Computed values

Within r²SCAN, a Ga atom (bonded to 4 O; 3.16 Å from the defect) at an O vacancy holding one H (charge +1; as H on metal; the missing O was bonded to 2 In and 1 Ga; nearest metals Ga at 1.9 Å, In at 2.3 Å, In at 2.6 Å, Zn at 2.8 Å and In at 3.1 Å) in a-InGaZnO₄ (cooling rate 270 K/ps) (remark: not checked against measurements; a learned potential made the glass; without the cell's charged background, about 0.2 eV higher per unit of positive charge; with the core hole its sign may differ) is found to have an initial-state chemical shift of the Ga 1s binding energy from its mean in the defect-free film of 0.25 eV and an initial-state gallium 1s core-electron binding energy minus that of the same atom without the defect of 0.14 eV.